Compound; Space group; System; Theory; Result
TaRu₂Si; P4/mmm; -; DFT-r2SCAN; "basal-plane ρλ 7.068 10⁻¹⁶ Ω m²; c-axis resistivity–mean free path product 17.27 10⁻¹⁶ Ω m²"
Ni₂CuAl; I4̄m2; -; DFT-r2SCAN; "basal-plane ρλ 11.86 10⁻¹⁶ Ω m²; c-axis resistivity–mean free path product 5.848 10⁻¹⁶ Ω m²"
body-centered cubic Mo; -; +3% strain applied along the [001] axis; DFT-r2SCAN; "basal-plane ρλ 6.312 10⁻¹⁶ Ω m²; c-axis resistivity–mean free path product 6.312 10⁻¹⁶ Ω m²; strain energy 17.20 meV/atom; uniaxial stress σ (positive in tension) 11.45 GPa"
Ba₂ZnAu; P3m1; -; DFT-PBEsol; "basal-plane ρλ 20.70 10⁻¹⁶ Ω m²; c-axis resistivity–mean free path product 20.30 10⁻¹⁶ Ω m²; ν_VRH 0.320; vL (polycrystal) 2.042 km/s; shear sound speed (polycrystalline) 1.051 km/s; Debye characteristic temperature from elastic data 103.6 K"
LaAuCuGa; R3m; in the unit cell of LaNiCuGa; DFT-PBEsol; "basal-plane ρλ 9.932 10⁻¹⁶ Ω m²; c-axis resistivity–mean free path product 20.69 10⁻¹⁶ Ω m²"
ScHfZnCd; P4mm; -; DFT-r2SCAN; "basal-plane ρλ 17.16 10⁻¹⁶ Ω m²; c-axis resistivity–mean free path product 19.32 10⁻¹⁶ Ω m²"
LaZr₂N₃; I4/mmm; -; DFT-PBEsol; "basal-plane ρλ 12.91 10⁻¹⁶ Ω m²; c-axis resistivity–mean free path product 12.16 10⁻¹⁶ Ω m²; ν_VRH 0.251; vL (polycrystal) 6.959 km/s; shear sound speed (polycrystalline) 4.012 km/s; Debye characteristic temperature from elastic data 553.0 K"
fluorite-type CoSi₂; Fm3̄m; +2% isotropic strain within the (001) plane; DFT-PBEsol; "basal-plane ρλ 9.067 10⁻¹⁶ Ω m²; c-axis resistivity–mean free path product 10.03 10⁻¹⁶ Ω m²; strain energy 7.347 meV/atom; mean in-plane normal stress in the tension-positive convention 4.667 GPa"
Ru₂GeGa; P4/mmm; -; DFT-r2SCAN; "basal-plane ρλ 8.634 10⁻¹⁶ Ω m²; c-axis resistivity–mean free path product 8.733 10⁻¹⁶ Ω m²"
D022 TaPd₃; I4/mmm; -; DFT-PBEsol; "basal-plane ρλ 13.99 10⁻¹⁶ Ω m²; c-axis resistivity–mean free path product 16.99 10⁻¹⁶ Ω m²"
Ag₃Zn; I4/mmm; -; DFT-r2SCAN; "basal-plane ρλ 8.422 10⁻¹⁶ Ω m²; c-axis resistivity–mean free path product 8.456 10⁻¹⁶ Ω m²"
LiGa₂Ge; P4/mmm; -; DFT-PBEsol; "basal-plane ρλ 8.260 10⁻¹⁶ Ω m²; c-axis resistivity–mean free path product 6.293 10⁻¹⁶ Ω m²; ν_VRH 0.357; vL (polycrystal) 3.837 km/s; shear sound speed (polycrystalline) 1.808 km/s; Debye characteristic temperature from elastic data 238.5 K"